Relaxed structures from a DFT study of interstitial H near the interface of amorphous Al2O3 on SnO(001)

They can include metastable forms and reference structures, such as a clean host or a free molecule. Learned potentials proposed many of the starting structures, and made any amorphous part.

A periodic cell (Al50HO123Sn48, net moment 1 μB), relaxed in r2SCAN+rVV10:
222
Lattice="10.7281 0 0 0 10.7281 0 0 0 28.4067" pbc="T T T"
Sn 7.157 1.967 1.726
Sn 4.556 4.606 1.729
Sn 9.978 4.751 1.706
Sn 7.191 7.376 1.709
Sn 9.79 10.129 1.724
Sn 1.823 2.017 1.775
Sn 1.862 7.431 1.904
Sn 4.374 9.967 1.913
O 8.591 3.388 2.78
O 5.75 0.571 2.89
O 0.397 0.749 2.916
O 5.933 5.939 2.856
O 3.246 5.999 2.877
O 8.615 6.073 2.861
O 5.785 8.616 2.932
O 0.417 8.81 2.893
O 8.472 8.758 2.907
O 3.061 0.641 3.021
O 8.422 0.723 2.998
O 3.227 3.315 2.981
O 5.905 3.256 2.97
O 0.537 3.431 2.96
O 0.578 6.121 2.975
O 3.093 8.656 3.199
Sn 9.839 2.081 4.047
Sn 7.275 4.664 4.001
Sn 9.849 7.426 4.047
Sn 4.511 1.967 4.107
Sn 1.892 4.689 4.092
Sn 4.562 7.255 4.114
Sn 7.139 10.038 4.075
Sn 1.695 10.102 4.15
Sn 9.954 4.675 6.541
Sn 1.855 1.944 6.567
Sn 7.207 1.929 6.555
Sn 4.587 4.569 6.561
Sn 1.878 7.321 6.57
Sn 7.237 7.31 6.563
Sn 4.493 9.931 6.582
Sn 9.854 10.03 6.571
O 8.6 3.317 7.635
O 5.835 0.544 7.664
O 0.468 0.648 7.699
O 3.148 0.555 7.698
O 8.511 0.64 7.745
O 3.237 3.235 7.716
O 0.549 3.33 7.699
O 3.254 5.921 7.658
O 5.945 5.906 7.678
O 0.576 6.009 7.721
O 8.623 6.005 7.688
O 5.852 8.594 7.721
O 0.487 8.693 7.673
O 8.534 8.682 7.731
O 5.916 3.225 7.752
O 3.178 8.599 7.794
Sn 9.896 1.989 8.843
Sn 7.279 4.611 8.846
Sn 4.54 1.89 8.873
Sn 1.905 4.623 8.853
Sn 4.564 7.232 8.872
Sn 9.921 7.337 8.863
Sn 1.816 9.987 8.878
Sn 7.18 9.982 8.877
Sn 1.922 1.853 11.298
Sn 4.677 4.494 11.329
Sn 10.005 4.613 11.271
Sn 9.88 10.021 11.307
Sn 7.203 1.893 11.351
Sn 2.081 7.23 11.414
Sn 7.151 7.242 11.357
Sn 4.519 9.803 11.481
O 3.227 5.685 12.276
O 6.098 5.705 12.314
O 0.47 0.642 12.398
O 3.325 3.055 12.446
O 0.62 3.296 12.401
O 8.647 3.305 12.369
O 8.695 5.998 12.379
O 0.505 8.688 12.446
O 3.14 0.436 12.49
O 5.849 0.47 12.465
O 8.521 0.609 12.466
O 0.625 5.996 12.453
O 8.603 8.649 12.496
O 5.966 3.108 12.629
O 5.944 8.541 12.611
O 3.167 8.508 12.821
Sn 9.961 7.304 13.376
Sn 2.057 4.494 13.532
Sn 9.933 1.994 13.602
Sn 7.291 4.576 13.62
Sn 4.561 1.774 13.719
Sn 1.763 10.017 13.716
Sn 7.237 9.973 13.688
Sn 4.59 7.844 14.332
H 4.806 9.656 14.694
O 10.425 4.547 15.603
Al 10.352 6.504 15.873
O 1.454 6.223 16.074
O 3.061 8.685 16.421
Al 1.317 4.49 16.503
O 0.065 8.174 16.687
O 8.895 6.038 16.916
O 2.532 3.44 17.022
Al 1.816 7.661 16.987
Al 9.473 4.357 17.081
O 8.829 0.018 17.313
O 0.507 1.558 17.314
O 8.576 2.941 17.564
Al 9.819 9.27 17.642
Al 3.824 9.746 17.555
O 5.746 4.003 17.679
Al 2.133 1.96 17.798
O 3.339 0.658 17.87
Al 9.637 1.495 17.877
O 0.226 4.655 18.045
O 8.261 8.509 17.973
O 5.598 9.361 17.975
Al 7.277 10.18 18.175
Al 6.908 2.942 18.369
Al 8.31 6.815 18.385
O 4.314 6.648 18.501
O 6.648 1.198 18.695
O 1.67 7.052 18.674
O 6.709 6.601 18.926
Al 5.686 5.106 19.027
Al 5.482 7.865 18.983
O 2.98 9.277 19.073
O 10.651 9.401 19.221
Al 0.438 5.853 19.366
O 9.515 1.218 19.601
O 9.404 6.149 19.595
O 2.154 1.899 19.669
Al 3.177 6.117 19.702
Al 2.963 0.233 19.805
O 7.038 4.041 19.805
Al 1.516 8.539 19.937
O 7.615 10.081 19.969
O 1.836 4.965 20.194
O 4.517 5.11 20.446
Al 6.373 0.746 20.464
Al 9.472 10.049 20.452
O 4.508 0.541 20.649
O 5.62 8.36 20.713
Al 2.041 3.259 20.804
O 0.482 7.242 20.795
O 2.934 7.316 21.043
Al 9.92 2.002 21.072
O 1.844 9.958 21.09
O 8.879 8.44 21.315
O 6.186 2.261 21.427
Al 9.362 6.654 21.369
Al 7.165 8.97 21.54
O 0.517 3.018 21.602
Al 7.19 3.853 21.575
O 10.001 0.375 21.83
O 3.501 3.127 21.811
O 8.79 3.117 21.845
O 7.808 5.774 21.905
Al 4.397 7.879 21.92
Al 4.564 1.751 21.967
Al 1.423 6.397 22.093
O 6.804 10.648 22.112
Al 4.282 4.802 22.236
O 10.522 5.551 22.367
O 4.928 6.454 22.75
Al 2.04 9.45 22.752
Al 10.052 3.871 22.941
O 2.569 5.253 22.913
O 5.962 4.284 23.02
O 3.801 9.175 22.976
O 6.849 8.203 23.109
Al 6.674 6.308 23.156
O 1.434 7.817 23.248
Al 10.45 0.546 23.537
Al 7.34 0.573 23.622
O 4.334 1.037 23.562
O 10.443 2.261 23.945
O 1.306 10.581 23.856
O 7.243 2.229 24.139
O 8.905 10.645 24.138
O 9.065 4.365 24.364
Al 4.618 9.939 24.361
Al 2.602 4.789 24.644
Al 5.815 3.316 24.682
O 3.945 3.637 24.655
O 6.367 10.36 24.833
O 7.096 6.587 24.863
Al 6.886 8.399 24.915
Al 1.397 7.414 24.956
Al 3.682 1.795 25.098
O 1.022 4.261 25.222
O 5.088 8.368 25.274
Al 8.337 2.946 25.443
O 2.84 6.401 25.426
O 10.624 6.685 25.488
Al 0.436 2.502 25.594
O 3.55 10.569 25.64
O 2.046 1.796 25.712
Al 10.039 4.989 25.721
O 1.376 8.877 25.84
Al 1.633 10.694 25.827
O 5.242 1.996 25.893
O 6.928 3.984 25.917
Al 9.049 10.561 25.927
O 10.645 0.552 26.01
O 8.429 8.822 26.049
Al 4.273 7.165 26.314
Al 6.271 0.704 26.429
O 7.974 1.145 26.438
Al 7.016 5.668 26.367
O 9.801 3.283 26.472
Al 9.55 7.511 26.703
O 8.721 5.935 26.885
O 5.5 6.184 27.017
Al 3.842 9.952 27.389
O 3.38 8.2 27.453
Al 1.559 8.651 27.629
O 5.479 10.472 27.601
O 2.099 10.368 27.72
O 10.643 8.097 27.926

A periodic cell (Al50HO123Sn48, net moment 1 μB), relaxed in r2SCAN+rVV10:
222
Lattice="10.7281 0 0 0 10.7281 0 0 0 28.4067" pbc="T T T"
Sn 7.045 2.003 1.714
Sn 4.485 4.655 1.717
Sn 9.901 4.75 1.688
Sn 7.112 7.406 1.692
Sn 9.668 10.135 1.7
Sn 1.71 2.046 1.753
Sn 1.79 7.454 1.876
Sn 4.266 10.025 1.904
O 8.499 3.395 2.757
O 8.555 6.082 2.828
O 0.319 8.81 2.843
O 5.622 0.628 2.886
O 0.267 0.752 2.874
O 3.134 3.357 2.93
O 3.186 6.045 2.865
O 5.87 5.993 2.857
O 0.521 6.126 2.937
O 5.683 8.669 2.885
O 8.372 8.768 2.917
O 2.931 0.682 3.006
O 8.294 0.73 2.967
O 5.813 3.309 2.967
O 0.443 3.434 2.967
O 2.998 8.707 3.171
Sn 9.727 2.084 4.029
Sn 7.202 4.697 3.991
Sn 9.772 7.433 4.022
Sn 4.396 2.019 4.093
Sn 1.813 4.714 4.072
Sn 4.481 7.307 4.095
Sn 1.57 10.124 4.119
Sn 7.022 10.067 4.061
Sn 1.755 1.939 6.536
Sn 7.118 1.941 6.534
Sn 4.54 4.597 6.54
Sn 9.903 4.63 6.529
Sn 1.795 7.296 6.534
Sn 7.155 7.304 6.532
Sn 4.367 9.959 6.536
Sn 9.725 9.994 6.53
O 5.701 0.578 7.647
O 8.54 3.289 7.646
O 0.364 8.646 7.637
O 0.341 0.601 7.659
O 3.018 0.574 7.723
O 8.379 0.61 7.741
O 0.489 3.283 7.743
O 3.176 3.253 7.664
O 3.202 5.937 7.666
O 5.888 5.945 7.714
O 0.527 5.967 7.73
O 8.566 5.973 7.665
O 5.735 8.628 7.664
O 5.858 3.26 7.768
O 3.057 8.617 7.765
O 8.418 8.651 7.752
Sn 4.436 1.906 8.832
Sn 9.799 1.937 8.831
Sn 1.857 4.606 8.837
Sn 7.226 4.617 8.833
Sn 4.474 7.278 8.838
Sn 9.838 7.306 8.824
Sn 1.678 9.971 8.829
Sn 7.045 9.984 8.836
Sn 1.843 1.744 11.227
Sn 4.658 4.384 11.21
Sn 9.996 4.409 11.207
Sn 1.859 7.166 11.207
Sn 7.26 7.184 11.221
Sn 9.801 9.917 11.226
Sn 7.217 1.826 11.287
Sn 4.458 9.934 11.274
O 3.297 3.073 12.321
O 8.669 5.829 12.32
O 0.415 8.497 12.327
O 0.405 0.463 12.37
O 5.787 0.504 12.429
O 0.597 3.116 12.441
O 8.647 3.152 12.418
O 0.64 5.817 12.43
O 3.338 5.768 12.366
O 3.088 0.41 12.512
O 8.451 0.457 12.485
O 5.961 3.192 12.54
O 6.005 5.9 12.498
O 8.477 8.486 12.546
O 5.776 8.565 12.461
O 3.096 8.416 12.58
Sn 4.549 7.142 13.3
Sn 9.922 7.145 13.343
Sn 1.978 4.39 13.516
Sn 4.514 1.813 13.64
Sn 9.914 1.812 13.621
Sn 7.344 4.485 13.624
Sn 1.72 9.863 13.635
Sn 7.14 9.901 13.634
H 4.6 7.046 14.996
O 10.51 4.564 15.607
Al 10.431 6.526 15.871
O 1.542 6.257 16.044
O 3.126 8.787 16.397
Al 1.391 4.535 16.536
O 0.13 8.201 16.645
O 8.963 6.063 16.898
Al 1.909 7.719 16.941
O 2.62 3.491 17.026
Al 9.547 4.386 17.083
O 8.906 0.051 17.292
O 0.58 1.63 17.289
O 8.648 2.972 17.555
Al 9.89 9.294 17.622
Al 3.887 9.791 17.566
O 5.831 4.047 17.652
Al 2.208 2.008 17.798
O 3.409 0.708 17.867
Al 9.715 1.527 17.866
O 8.329 8.541 17.945
O 0.297 4.71 18.042
O 5.67 9.407 17.962
Al 7.351 10.218 18.168
Al 6.979 2.978 18.36
Al 8.374 6.849 18.367
O 4.377 6.694 18.472
O 1.736 7.106 18.637
O 6.719 1.236 18.683
O 6.772 6.64 18.902
Al 5.757 5.143 19.01
Al 5.546 7.907 18.966
O 3.062 9.321 19.081
O 10.72 9.433 19.197
Al 0.508 5.916 19.36
O 9.599 1.251 19.587
O 9.466 6.188 19.577
O 2.213 1.942 19.661
Al 3.247 6.161 19.681
Al 3.022 0.277 19.809
O 7.101 4.079 19.79
Al 1.593 8.575 19.921
O 7.691 10.118 19.954
O 1.905 5.011 20.171
O 4.583 5.152 20.421
Al 9.546 10.081 20.441
Al 6.436 0.784 20.455
O 4.571 0.585 20.639
O 5.686 8.401 20.694
Al 2.102 3.307 20.793
O 0.551 7.279 20.768
O 2.999 7.364 21.017
Al 9.987 2.034 21.066
O 1.897 10.001 21.075
O 8.944 8.473 21.299
O 6.247 2.302 21.41
Al 9.414 6.685 21.355
Al 7.231 9.008 21.528
O 0.579 3.063 21.586
Al 7.25 3.89 21.565
O 10.062 0.408 21.822
O 3.567 3.171 21.788
O 8.851 3.155 21.822
O 7.861 5.81 21.885
Al 4.459 7.928 21.904
Al 4.626 1.794 21.958
Al 1.481 6.437 22.078
O 6.862 10.685 22.093
Al 4.342 4.845 22.217
O 10.578 5.592 22.343
O 4.984 6.496 22.724
Al 2.094 9.491 22.739
Al 10.108 3.909 22.927
O 2.626 5.292 22.888
O 6.016 4.326 23.002
O 3.855 9.22 22.956
Al 6.726 6.342 23.14
O 6.905 8.239 23.09
O 1.488 7.856 23.225
Al 10.499 0.579 23.539
O 4.385 1.079 23.548
Al 7.383 0.608 23.612
O 1.362 10.623 23.837
O 10.492 2.3 23.919
O 7.287 2.268 24.117
O 8.946 10.678 24.119
O 9.108 4.403 24.338
Al 4.661 9.975 24.357
O 3.994 3.675 24.636
Al 2.651 4.827 24.624
Al 5.86 3.352 24.67
O 7.14 6.622 24.845
O 6.409 10.396 24.818
Al 1.44 7.451 24.937
Al 6.927 8.435 24.899
Al 3.73 1.829 25.089
O 1.065 4.302 25.185
O 5.128 8.4 25.25
Al 8.382 2.981 25.425
O 2.882 6.439 25.405
O 10.662 6.724 25.458
Al 0.483 2.545 25.569
O 3.597 10.614 25.632
O 2.091 1.839 25.694
Al 10.078 5.029 25.698
Al 1.68 0.004 25.815
O 1.423 8.915 25.814
O 5.29 2.034 25.881
O 6.976 4.021 25.898
Al 9.09 10.595 25.91
O 10.686 0.59 25.965
O 8.462 8.858 26.022
Al 4.311 7.207 26.301
Al 6.313 0.739 26.426
O 8.017 1.184 26.415
O 9.848 3.322 26.446
Al 7.056 5.705 26.351
Al 9.584 7.55 26.673
O 8.764 5.971 26.858
O 5.536 6.217 26.99
O 3.416 8.241 27.438
Al 3.877 9.997 27.403
Al 1.591 8.69 27.61
O 5.524 10.496 27.586
O 2.122 10.412 27.689
O 10.667 8.154 27.886

A periodic cell (Al50HO123Sn48, charge -1), relaxed in r2SCAN+rVV10:
222
Lattice="10.7281 0 0 0 10.7281 0 0 0 28.4067" pbc="T T T"
Sn 1.808 2.021 1.722
Sn 7.138 1.952 1.682
Sn 4.541 4.597 1.682
Sn 9.96 4.735 1.651
Sn 7.122 7.361 1.659
Sn 9.716 10.124 1.666
Sn 1.801 7.432 1.846
Sn 4.314 9.972 1.882
O 8.593 3.365 2.718
O 5.711 0.561 2.826
O 0.356 0.744 2.816
O 5.89 5.927 2.832
O 3.201 6.004 2.779
O 8.572 6.053 2.774
O 8.385 8.741 2.841
O 0.331 8.802 2.819
O 5.906 3.243 2.917
O 3.231 3.319 2.928
O 0.539 3.427 2.902
O 0.536 6.119 2.919
O 5.695 8.601 2.869
O 3.018 0.645 2.984
O 8.381 0.704 2.967
O 3.011 8.664 3.134
Sn 9.823 2.067 3.995
Sn 7.261 4.649 3.955
Sn 1.874 4.691 4.038
Sn 9.783 7.413 3.986
Sn 7.08 10.023 4.032
Sn 4.494 1.965 4.068
Sn 4.493 7.245 4.063
Sn 1.621 10.1 4.092
Sn 1.852 1.921 6.516
Sn 7.205 1.9 6.527
Sn 4.573 4.552 6.527
Sn 9.924 4.636 6.5
Sn 1.76 7.29 6.519
Sn 7.122 7.268 6.524
Sn 4.407 9.915 6.534
Sn 9.758 9.992 6.525
O 5.797 0.516 7.594
O 0.434 0.608 7.601
O 0.567 3.291 7.643
O 8.624 3.272 7.612
O 3.173 5.904 7.564
O 8.539 5.956 7.604
O 0.344 8.652 7.641
O 3.11 0.541 7.695
O 8.474 0.596 7.749
O 3.263 3.214 7.662
O 5.942 3.209 7.715
O 5.865 5.888 7.711
O 0.493 5.974 7.716
O 3.037 8.589 7.715
O 5.711 8.564 7.678
O 8.398 8.636 7.661
Sn 4.533 1.861 8.83
Sn 9.9 1.942 8.8
Sn 1.88 4.593 8.801
Sn 7.26 4.58 8.822
Sn 4.43 7.221 8.824
Sn 9.807 7.295 8.816
Sn 7.088 9.941 8.835
Sn 1.722 9.961 8.819
Sn 1.975 1.802 11.288
Sn 4.641 4.493 11.341
Sn 10.005 4.501 11.269
Sn 1.845 7.169 11.268
Sn 9.765 9.959 11.279
Sn 7.242 1.787 11.368
Sn 6.994 7.191 11.411
Sn 4.386 9.756 11.452
O 3.075 5.676 12.136
O 0.483 0.533 12.288
O 0.707 3.201 12.392
O 8.753 3.178 12.424
O 8.524 5.863 12.351
O 0.217 8.585 12.41
O 2.869 8.585 12.421
O 5.851 0.435 12.451
O 3.421 3.087 12.451
O 0.476 5.901 12.496
O 8.328 8.523 12.51
O 3.167 0.474 12.582
O 8.533 0.487 12.575
O 6.069 3.094 12.587
O 5.876 5.751 12.654
O 5.67 8.513 12.706
Sn 9.759 7.204 13.373
Sn 2.03 4.502 13.501
Sn 10.024 1.856 13.603
Sn 1.695 9.865 13.609
Sn 4.608 1.774 13.692
Sn 7.369 4.441 13.681
Sn 7.118 9.884 13.724
Sn 4.989 7.05 14.192
H 6.76 7.22 14.766
O 10.454 4.577 15.598
Al 10.363 6.55 15.855
O 1.466 6.282 16.044
O 3.088 8.812 16.429
Al 1.358 4.545 16.466
O 0.084 8.225 16.655
O 8.93 6.074 16.92
Al 1.858 7.738 16.919
O 2.573 3.517 17.04
Al 9.518 4.402 17.079
O 8.865 0.076 17.304
O 0.548 1.626 17.319
O 8.614 2.993 17.571
Al 9.852 9.321 17.618
Al 3.851 9.816 17.582
O 5.788 4.069 17.66
Al 2.168 2.035 17.808
O 3.372 0.732 17.903
Al 9.677 1.549 17.871
O 0.271 4.713 18.035
O 8.295 8.567 17.97
O 5.635 9.432 17.975
Al 7.314 10.238 18.165
Al 6.942 3.003 18.357
Al 8.341 6.87 18.369
O 4.359 6.705 18.481
O 1.713 7.127 18.635
O 6.681 1.261 18.69
O 6.745 6.662 18.924
Al 5.717 5.171 19.009
Al 5.519 7.929 18.966
O 3.044 9.34 19.108
O 10.688 9.462 19.197
Al 0.475 5.928 19.333
O 9.559 1.269 19.596
O 9.438 6.208 19.581
O 2.176 1.97 19.68
Al 3.206 6.185 19.672
Al 2.991 0.304 19.811
O 7.061 4.1 19.795
Al 1.552 8.603 19.911
O 7.653 10.145 19.959
O 1.863 5.041 20.189
O 4.541 5.168 20.424
Al 9.512 10.111 20.433
Al 6.403 0.807 20.456
O 4.538 0.607 20.651
O 5.655 8.422 20.699
Al 2.071 3.335 20.802
O 0.518 7.305 20.767
O 2.968 7.374 21.026
Al 9.959 2.057 21.067
O 1.856 10.023 21.081
Al 9.396 6.712 21.349
O 8.916 8.499 21.299
O 6.219 2.321 21.421
Al 7.202 9.03 21.522
O 0.55 3.082 21.603
Al 7.221 3.912 21.562
O 10.03 0.431 21.825
O 3.535 3.192 21.801
O 8.822 3.177 21.826
O 7.84 5.83 21.889
Al 4.427 7.945 21.9
Al 4.597 1.816 21.964
Al 1.459 6.453 22.06
O 6.829 10.704 22.099
Al 4.314 4.868 22.214
O 10.553 5.615 22.349
O 4.96 6.518 22.726
Al 2.062 9.505 22.736
Al 10.082 3.933 22.924
O 2.6 5.31 22.892
O 5.987 4.346 23.006
O 3.825 9.237 22.958
Al 6.704 6.366 23.136
O 6.886 8.259 23.09
O 1.46 7.87 23.222
Al 10.473 0.596 23.535
Al 7.361 0.623 23.611
O 4.357 1.096 23.555
O 1.333 10.635 23.843
O 10.459 2.313 23.931
O 7.263 2.283 24.118
O 8.925 10.692 24.124
O 9.086 4.419 24.341
Al 4.636 9.993 24.354
O 3.967 3.688 24.646
Al 2.624 4.84 24.622
Al 5.835 3.369 24.669
O 7.12 6.641 24.843
O 6.386 10.412 24.818
Al 1.414 7.463 24.93
Al 6.905 8.454 24.895
Al 3.705 1.844 25.096
O 1.042 4.312 25.193
O 5.106 8.415 25.243
Al 8.361 2.995 25.42
O 2.855 6.452 25.401
O 10.638 6.735 25.456
Al 0.458 2.554 25.576
O 3.574 10.625 25.637
O 2.067 1.849 25.702
Al 10.057 5.04 25.701
Al 1.657 0.011 25.82
O 1.399 8.924 25.815
O 5.268 2.049 25.884
O 6.955 4.034 25.896
Al 9.069 10.609 25.914
O 10.665 0.601 25.982
O 8.44 8.872 26.023
Al 7.034 5.718 26.345
Al 4.288 7.217 26.287
Al 6.293 0.755 26.421
O 7.997 1.199 26.411
O 9.823 3.335 26.45
Al 9.56 7.561 26.67
O 8.74 5.983 26.856
O 5.507 6.222 26.975
O 3.398 8.247 27.425
Al 3.86 10.002 27.407
Al 1.573 8.688 27.611
O 5.508 10.507 27.577
O 2.103 10.411 27.695
O 10.645 8.159 27.882

A periodic cell (Al50HO123Sn48, charge -1), relaxed in r2SCAN+rVV10:
222
Lattice="10.7281 0 0 0 10.7281 0 0 0 28.4067" pbc="T T T"
Sn 7.134 2.008 1.693
Sn 1.802 2.062 1.746
Sn 4.571 4.679 1.703
Sn 9.995 4.763 1.671
Sn 7.185 7.417 1.675
Sn 9.75 10.14 1.689
Sn 1.858 7.477 1.875
Sn 4.332 10.043 1.88
O 8.597 3.401 2.734
O 8.636 6.087 2.8
O 5.702 0.643 2.864
O 0.353 0.768 2.852
O 5.912 3.323 2.942
O 3.231 3.385 2.921
O 5.952 6.008 2.854
O 0.599 6.139 2.938
O 3.268 6.074 2.85
O 5.751 8.684 2.863
O 0.384 8.827 2.855
O 8.439 8.769 2.902
O 3.014 0.713 3.012
O 8.378 0.736 2.957
O 0.541 3.448 2.959
O 3.062 8.729 3.173
Sn 9.816 2.095 4.013
Sn 7.294 4.704 3.971
Sn 9.842 7.439 4.015
Sn 7.096 10.076 4.043
Sn 4.492 2.04 4.08
Sn 1.904 4.734 4.065
Sn 4.559 7.332 4.085
Sn 1.652 10.147 4.12
Sn 1.827 1.997 6.57
Sn 7.184 1.975 6.562
Sn 4.606 4.67 6.567
Sn 9.969 4.663 6.551
Sn 7.227 7.347 6.56
Sn 1.865 7.364 6.564
Sn 4.44 10.037 6.572
Sn 9.799 10.024 6.566
O 0.415 0.644 7.668
O 5.774 0.638 7.69
O 8.453 0.631 7.749
O 3.239 3.338 7.675
O 8.608 3.309 7.653
O 0.598 6.009 7.722
O 3.274 6.023 7.684
O 5.958 6.004 7.742
O 8.636 5.996 7.674
O 0.44 8.688 7.669
O 5.812 8.689 7.657
O 3.093 0.656 7.752
O 0.553 3.327 7.763
O 5.926 3.323 7.756
O 3.133 8.7 7.774
O 8.496 8.671 7.771
Sn 4.511 1.988 8.872
Sn 9.871 1.972 8.851
Sn 1.924 4.674 8.857
Sn 7.294 4.655 8.854
Sn 9.912 7.333 8.858
Sn 4.551 7.352 8.865
Sn 1.76 10.031 8.868
Sn 7.124 10.018 8.872
Sn 10.006 4.493 11.283
Sn 4.684 4.656 11.344
Sn 1.879 1.867 11.353
Sn 7.177 1.895 11.413
Sn 1.989 7.331 11.392
Sn 7.19 7.334 11.371
Sn 9.824 9.967 11.364
Sn 4.462 10.035 11.537
O 3.294 3.291 12.317
O 0.42 0.545 12.432
O 8.648 3.203 12.44
O 0.66 5.893 12.434
O 8.693 5.886 12.361
O 8.457 0.508 12.535
O 0.596 3.202 12.507
O 5.974 3.336 12.544
O 3.346 5.989 12.503
O 0.468 8.571 12.472
O 6.028 5.994 12.567
O 8.543 8.54 12.613
O 5.856 8.692 12.558
O 3.094 0.645 12.704
O 5.792 0.645 12.671
O 3.157 8.671 12.72
Sn 9.95 7.186 13.409
Sn 2.014 4.531 13.566
Sn 9.916 1.897 13.679
Sn 7.343 4.599 13.662
Sn 4.509 2.031 13.804
Sn 4.593 7.295 13.81
Sn 1.759 10.005 13.804
Sn 7.164 9.981 13.783
O 10.433 4.527 15.631
H 4.706 10.628 15.587
Al 10.383 6.49 15.93
O 1.482 6.173 16.11
O 3.076 8.684 16.377
Al 1.306 4.45 16.579
O 0.12 8.16 16.647
O 8.882 6.044 16.923
Al 1.897 7.641 16.98
Al 4.093 9.969 16.969
O 2.533 3.39 17.053
Al 9.447 4.366 17.096
O 8.862 0.004 17.253
O 0.478 1.602 17.28
O 8.555 2.944 17.535
O 5.76 4.059 17.622
Al 9.877 9.26 17.61
Al 9.609 1.495 17.84
Al 2.104 1.904 17.826
O 3.221 0.515 17.856
O 8.322 8.515 17.925
O 5.648 9.413 17.856
O 0.197 4.643 18.07
Al 7.308 10.134 18.114
Al 6.888 2.983 18.345
O 4.238 6.531 18.442
Al 8.208 6.843 18.379
O 6.683 1.227 18.653
O 1.657 7.027 18.659
Al 5.653 5.215 18.944
O 6.572 6.768 18.866
Al 5.103 8.044 18.931
O 3.314 9.049 19.147
O 10.716 9.39 19.183
Al 0.401 5.862 19.37
O 9.518 1.201 19.56
O 9.354 6.168 19.567
Al 3.103 0.082 19.679
O 2.202 1.828 19.663
O 7.037 4.117 19.75
Al 3.157 6.018 19.692
Al 1.638 8.46 19.907
O 7.633 10.069 19.913
O 1.806 4.912 20.177
Al 6.422 0.751 20.402
O 4.521 5.076 20.432
Al 9.5 10.014 20.4
O 4.574 0.527 20.584
O 5.575 8.377 20.695
Al 2.05 3.194 20.774
O 0.482 7.215 20.768
Al 9.923 1.98 21.027
O 2.92 7.229 21.043
O 1.912 9.9 21.008
Al 9.352 6.653 21.338
O 8.877 8.434 21.279
O 6.208 2.271 21.365
Al 7.193 3.87 21.509
Al 7.144 8.957 21.465
O 0.523 2.979 21.579
O 10.024 0.351 21.781
O 3.507 3.097 21.794
O 8.791 3.11 21.79
Al 4.589 1.73 21.898
O 7.81 5.765 21.881
Al 4.389 7.849 21.892
Al 1.421 6.361 22.066
O 6.837 10.648 22.059
Al 4.284 4.775 22.212
O 10.515 5.529 22.332
O 4.922 6.433 22.74
Al 2.045 9.428 22.69
Al 10.05 3.85 22.894
O 2.563 5.221 22.899
O 5.972 4.268 22.988
O 3.793 9.144 22.952
Al 6.671 6.303 23.118
O 6.851 8.196 23.06
O 1.429 7.8 23.207
Al 10.464 0.533 23.483
O 4.361 1.016 23.505
Al 7.361 0.556 23.572
O 1.317 10.563 23.799
O 10.444 2.244 23.915
O 7.263 2.21 24.102
O 8.926 10.631 24.098
O 9.082 4.348 24.332
Al 4.633 9.924 24.308
Al 5.834 3.301 24.634
O 3.961 3.623 24.625
Al 2.614 4.77 24.623
O 7.114 6.58 24.822
O 6.386 10.344 24.786
Al 1.412 7.399 24.913
Al 6.901 8.392 24.863
Al 3.701 1.778 25.039
O 1.04 4.241 25.218
O 5.105 8.359 25.238
Al 8.354 2.931 25.401
O 2.853 6.389 25.398
O 10.641 6.667 25.452
Al 0.446 2.481 25.561
O 3.568 10.557 25.591
O 2.062 1.777 25.65
Al 10.057 4.969 25.688
O 5.259 1.975 25.844
O 1.394 8.864 25.797
Al 1.65 10.678 25.773
O 6.943 3.97 25.875
Al 9.068 10.547 25.884
O 10.664 0.537 25.977
O 8.447 8.808 26.005
Al 7.031 5.656 26.321
Al 4.289 7.157 26.275
Al 6.287 0.683 26.38
O 7.99 1.124 26.402
O 9.81 3.262 26.441
Al 9.564 7.498 26.66
O 8.734 5.922 26.849
O 5.514 6.172 26.974
Al 3.856 9.947 27.341
O 3.398 8.194 27.418
Al 1.573 8.646 27.588
O 5.496 10.456 27.557
O 2.113 10.364 27.667
O 10.656 8.09 27.88
